Calculated properties

With r²SCAN, we obtain for the substitutional In-Ni pair (both on Ag sites) in Ag (metallic silver) (Fm-3m) (supercell of 108 sites, pair distance 4.12 Å, ideal sites 4.11 Å apart, 4 shared host neighbours) a magnetic moment of In of 0.00 μB and a magnetic moment of Ni of 0.00 μB.